Computed values

- orthorhombic potassium cyanide (space group Pmmn, No. 59), electrons: r2SCAN with spin–orbit coupling maximum PF/τ at 300 K with a Seebeck coefficient of at least 100 μV/K in magnitude 6.5 ×10¹⁰ W/(m K² s)
- orthorhombic ordered Hg0.5Cd0.5Te (space group Pnma, No. 62): r2SCAN+rVV10 highest phonon frequency ω_max 182 cm-1, average phonon wavenumber 87 cm-1, Debye temperature from the mean phonon frequency 168 K, largest gap in the phonon spectrum 16 cm-1, zero-point energy 16.3 meV atom⁻¹, c_v at 298 K 0.172 J g⁻¹ K⁻¹
- wurtzite GaP (space group P63mc), electrons: PBEsol on HSE06 bands (remark: The mobility isn't shown to be converged with the carriers' mesh of wavevectors; Its two meshes differ by a factor of 1.5 or more, so the mobility and what follows from it may be far off) a-axis conductivity mass at 300 K 0.27 mₑ, conductivity effective mass m*_σ along c (T = 300 K) 0.42 mₑ
- orthorhombic ordered In0.5Al0.5N (space group Pmc21, No. 26), for T = 300 K: DFT-r2SCAN phonon thermal conductivity along the a axis 97 W m-1 K-1, lattice contribution to the b-axis thermal conductivity 62 W m-1 K-1, LTC along the c-axis 66 W m-1 K-1
- triclinic magnesium pyrosulfate (space group P-1, No. 2), holes: HSE06 with spin–orbit coupling (remark: The holes are so heavy that they may hop rather than move in bands, which the calculation assumes) Seebeck coefficient (1e+18 cm⁻³ doping, 300 K) 748 μV/K, Seebeck coefficient (1e+19 cm⁻³ doping, 300 K) 550 μV/K, Seebeck coefficient (1e+20 cm⁻³ doping, 300 K) 351 μV/K, Seebeck coefficient (1e+21 cm⁻³ doping, 300 K) 146 μV/K
- monoclinic La2Ta2O7F2 (space group C2/m, No. 12): DFT-r2SCAN root-mean-square displacement of La along one axis at 298 K 0.071 Å, root-mean-square displacement of Ta along one axis at 298 K 0.061 Å, root-mean-square displacement of O along one axis at 298 K 0.088 Å, root-mean-square displacement of F along one axis at 298 K 0.099 Å
- cubic nickel cobalt sulfide (space group Fd-3m, No. 227): DFT-r2SCAN root-mean-square displacement of Ni along one axis at 0 K 0.040 Å, root-mean-square displacement of Co along one axis at 0 K 0.039 Å, root-mean-square displacement of S along one axis at 0 K 0.045 Å
- cubic Ce2Ac2O7 (space group Fd-3m, No. 227): DFT-r2SCAN average second-order on-site IFC of Ce atoms 287 N/m, average second-order on-site IFC of Ac atoms 169 N/m, average second-order on-site IFC of O atoms 118 N/m
- cubic Mg6HfO8 (space group Fm-3m, No. 225), holes: r2SCAN with spin–orbit coupling Seebeck coefficient (1e+18 cm⁻³ doping, 900 K) 861 μV/K, Seebeck coefficient (1e+19 cm⁻³ doping, 900 K) 663 μV/K, Seebeck coefficient (1e+20 cm⁻³ doping, 900 K) 464 μV/K, Seebeck coefficient (1e+21 cm⁻³ doping, 900 K) 265 μV/K
- KPuO2(CO3) (space group P63/mmc): DFT-r2SCAN u_rms,∥c(K, 298 K) 0.129 Å, square root of the mean-square displacement (MSD) of K along an axis normal to c at 298 K 0.145 Å, u_rms,∥c(Pu, 298 K) 0.104 Å, square root of the mean-square displacement (MSD) of Pu along an axis normal to c at 298 K 0.070 Å, u_rms,∥c(C, 298 K) 0.137 Å, square root of the mean-square displacement (MSD) of C along an axis normal to c at 298 K 0.075 Å
- tetragonal Sr4Mn3O8Cl2 (space group I4/mmm, No. 139): r2SCAN+U+rVV10 average phonon frequency of the Sr atoms 142 cm-1, average phonon frequency of the Mn atoms 301 cm-1, average phonon frequency of the O atoms 390 cm-1, average phonon frequency of the Cl atoms 176 cm-1
- monoclinic antimony trisulfide (space group C2/m, No. 12): r2SCAN with spin–orbit coupling (remark: The undoped crystal's own electrons and holes change the coefficient by 10 μV/K or more up to 10¹⁸ per cm³ at 900 K, and the second set's often at heavier doping and lower temperature too. Those values hang on the gap, and on giving electrons and holes the same relaxation time. r2SCAN usually makes a gap too narrow. HSE06 gives these bands a gap of 1.69 eV) intrinsic Seebeck coefficient at 900 K with DOS scattering -666 μV/K
- trigonal TiMo2Se4S2 (space group P3m1, No. 156), holes: HSE06 with spin–orbit coupling Seebeck coefficient (1e+18 cm⁻³ doping, 600 K) 0 μV/K, Seebeck coefficient (1e+19 cm⁻³ doping, 600 K) 7 μV/K, Seebeck coefficient (1e+20 cm⁻³ doping, 600 K) 67 μV/K, Seebeck coefficient (1e+21 cm⁻³ doping, 600 K) 73 μV/K
- AlPS4 (space group I-4): DFT-HSE06 optical dielectric constant 4.57, index of refraction (n) 2.14, double refraction 0.022, reflectivity below the band gap 0.131, electronic polarisability 17.7 Å³ per formula unit
- sellaite (magnesium fluoride), electrons: PBEsol on HSE06 bands a-axis conductivity mass at 300 K 0.55 mₑ, conductivity effective mass m*_σ along c (T = 300 K) 0.53 mₑ
- hexagonal SrCuP (space group P63/mmc, No. 194), electrons: HSE06 with spin–orbit coupling Seebeck coefficient (1e+18 cm⁻³ doping, 600 K) 34 μV/K, Seebeck coefficient (1e+19 cm⁻³ doping, 600 K) -362 μV/K, Seebeck coefficient (1e+20 cm⁻³ doping, 600 K) -245 μV/K, Seebeck coefficient (1e+21 cm⁻³ doping, 600 K) -90 μV/K
- rhombohedral ordered Ba0.5Sr0.5Te0.5S0.5 (space group R3m, No. 160): r2SCAN+rVV10 and r2SCAN square of the largest thickness-shear coupling factor k 0.3 %, largest effective e_31 of a substrate-clamped film 0.09 C m⁻², highest figure of merit for piezoelectric energy harvesting 0.08 GPa
- orthorhombic MgSn2O5 (space group Cmcm, No. 63), holes: r2SCAN with spin–orbit coupling peak thermoelectric power factor per relaxation time at 300 K 21 ×10¹⁰ W/(m K² s), peak thermoelectric power factor per relaxation time at 600 K 32 ×10¹⁰ W/(m K² s), peak thermoelectric power factor per relaxation time at 900 K 36 ×10¹⁰ W/(m K² s)
- β-PrZnPO (space group R-3m): DFT-HSE06 optical dielectric constant 7.34, index of refraction (n) 2.71, double refraction 0.160, reflectivity below the band gap 0.212, electronic polarisability 11.8 Å³ per formula unit
- Cd3Te2Se (space group Cc), electrons: HSE06 with spin–orbit coupling Seebeck coefficient (1e+18 cm⁻³ doping, 300 K) -206 μV/K, Seebeck coefficient (1e+19 cm⁻³ doping, 300 K) -68 μV/K
- triclinic C6H4CuN5 (space group P-1, No. 2): r2SCAN with spin–orbit coupling (remark: The holes are so heavy that they may hop rather than move in bands, which the calculation assumes) intrinsic σ/τ at 900 K 4.5e-05 ×10¹⁸ per Ω m s
- Cd2SeS (space group P-4m2), electrons: HSE06 with spin–orbit coupling peak thermoelectric power factor per relaxation time at 300 K 1.5 ×10¹⁰ W/(m K² s), peak thermoelectric power factor per relaxation time at 600 K 4.1 ×10¹⁰ W/(m K² s), peak thermoelectric power factor per relaxation time at 900 K 7.4 ×10¹⁰ W/(m K² s)
- K4Be3O5 (space group C2/c): DFT-r2SCAN (remark: without LO-TO splitting) highest Γ-point phonon frequency 1145 cm-1
- Mg3TeO6 (space group R3): DFT-r2SCAN u_rms,∥c(Mg, 298 K) 0.075 Å, square root of the mean-square displacement (MSD) of Mg along an axis normal to c at 298 K 0.069 Å, u_rms,∥c(Te, 298 K) 0.051 Å, square root of the mean-square displacement (MSD) of Te along an axis normal to c at 298 K 0.050 Å, u_rms,∥c(O, 298 K) 0.073 Å, square root of the mean-square displacement (MSD) of O along an axis normal to c at 298 K 0.069 Å